I4/mmm Ba₂SnO₄ (001)/F-43m GaAs (100) junction
functional: r²SCAN+rVV10
work of interfacial separation: 1.01 J m-2
shortest interfacial contact distance: 1.94 Å
dipole potential step across the interface: -3.25 eV

P63/mmc Co(0001) on Pnma IrSi(101)
functional: r²SCAN+rVV10
work of interfacial separation: 4.16 J m-2
shortest interfacial contact distance: 2.18 Å
ΔΦ (Co relative to IrSi): -0.24 eV